Calculated properties

Q: What does DFT-r2SCAN give for an Al(Ge) center in diamond-cubic germanium (space group Fd-3m, No. 227) (Td-symmetric defect with net charge -1, using measured cell parameters)?
A: The mean distance from Al to 4 Ge neighbours (for the defect's Al, 64-site cell, one k-point) is 2.439 Å and the net spin moment is 0 μB.